Computed values

* AlRu3Ti2 (space group P4/mmm), (001) in-plane biaxial strain of +1.2%: r2SCAN+SOC calculated VBM–CBM gap 0.00 eV
* ZnAg2Pd2 (space group I4/mmm): PBEsol DOS near E_F (about ±0.2 eV) 0.244 states/eV per atom
* BiOsBa2O6 (space group R-3), uniaxial strain ∥ [1-100]: +0.75%: B3LYP (remark: not the ground state) atomic volume 15.8 Å^3/atom
* CoTa (space group Pm-3m), at the lattice parameters of VCo: r²SCAN calculated VBM–CBM gap 0.00 eV
* Sn3Au2Sc3 (space group P-62m): PET-OMat-S (machine-learned potential) elastic constant C44 47.19 GPa, polycrystalline Poisson's ratio ν (Hill average) 0.297, aggregate compressional wave velocity V_P 3.969 km/s, S-wave velocity of the polycrystalline material 2.132 km/s, θ_D from elastic constants 254.0 K
* MgTiPd2 (space group Fm-3m), on the lattice of MgHfPd2: HSE06 calculated VBM–CBM gap 0.00 eV
* AuNi4Zr (space group F-43m): r²SCAN DOS near E_F (about ±0.2 eV) 0.592 states/eV per atom
* Zn2SSe (space group P3m1), (0001) in-plane biaxial strain of +1%: OFR2 calculated VBM–CBM gap 1.69 eV
* Gd5AsSb4 (space group I4/mmm): MACE-MPA-0 (machine-learned potential) bulk modulus B 58 GPa
* InAuMg2 (space group Fm-3m): LDA lowest zone-center optical phonon frequency (negative if imaginary) 62.56 1/cm
* TaNi2Al (space group Fm-3m): BLYP (remark: without LO-TO splitting) ω_max(Γ) 257 1/cm
* BeCu2Cl4 (space group I-42m): PBEsol mean clamped-ion dielectric constant 3.873, n_∞ (orientational average) 1.968, linear birefringence (e-ray index minus o-ray index) -0.024